Simulation summary

* HfF4(-111), ligand transfer F* + SiCl2(CH3)2 → Cl* + SiFCl(CH3)2, which hands Cl to a top Hf atom (originally bonded to 6 F), 1.78 nm² surface cell: r2SCAN+rVV10 (remark: not checked against measurements) most strongly bound state energy found, relative to the isolated reactants -1.02 eV, energy of the separated products relative to the most strongly bound state found 0.75 eV
* BaF2(111), ligand transfer F* + BCl3 → Cl* + BFCl2, which hands Cl to a top Ba atom (originally bonded to 7 F), 1.48 nm² surface cell: rev-vdW-DF2//r2SCAN+rVV10 (remark: not checked against measurements) most strongly bound state energy found, relative to the isolated reactants -2.06 eV, energy of the separated products relative to the most strongly bound state found 1.29 eV
* 6-fold site of α-AlF3(01-12), ligand transfer F* + Al(C2H5)3 → C2H5* + AlF(C2H5)2, which hands C2H5 to a top Al atom (originally bonded to 6 F), 1.92 nm² surface cell: r2SCAN+rVV10 (remark: not checked against measurements) most strongly bound state energy found, relative to the isolated reactants -2.27 eV
* LiF(100), ligand transfer F* + BCl3 → Cl* + BFCl2, which hands Cl to a top Li atom (originally bonded to 5 F), 1.18 nm² cell: r2SCAN+rVV10 (remark: not checked against measurements) most strongly bound state energy found, relative to the isolated reactants -1.19 eV, energy of the separated products relative to the most strongly bound state found 0.88 eV
* GaF3(01-12) at its fivefold site, ligand transfer F* + SiHCl(CH3)2 → H* + SiFCl(CH3)2, which hands H to a top Ga atom (originally bonded to 5 F), 2.01 nm² surface cell: HSE06-D3(BJ)//r2SCAN+rVV10 (remark: not checked against measurements) most strongly bound state energy found, relative to the isolated reactants -1.41 eV, energy of the separated products relative to the most strongly bound state found 1.24 eV
* ScF3(100) at its fivefold site, ligand transfer F* + AlCl(CH3)2 → Cl* + AlF(CH3)2, which hands Cl to a top Sc atom (originally bonded to 5 F), 1.62 nm² surface cell: rev-vdW-DF2//r2SCAN+rVV10 (remark: not checked against measurements) most strongly bound state energy found, relative to the isolated reactants -2.36 eV, energy of the separated products relative to the most strongly bound state found 2.25 eV
* LaF3(0001), ligand transfer F* + AlCl(CH3)2 → Cl* + AlF(CH3)2, which hands Cl to a top La atom (originally bonded to 9 F; already with 1 Cl in place of as many F), 1.33 nm² surface cell: RPBE//r2SCAN+rVV10 (remark: not checked against measurements) most strongly bound state energy found, relative to the isolated reactants -0.86 eV
* amorphous AlOF, ligand transfer F* + Ga(CH3)3 → CH3* + GaF(CH3)2, which hands CH3 to a top Al atom (originally bonded to 4 F and 2 O), 1.39 nm² cell: rev-vdW-DF2//r2SCAN+rVV10 (remark: not checked against measurements; one site of one small amorphous model; the starting site has a lower form) most strongly bound state energy found, relative to the isolated reactants -1.52 eV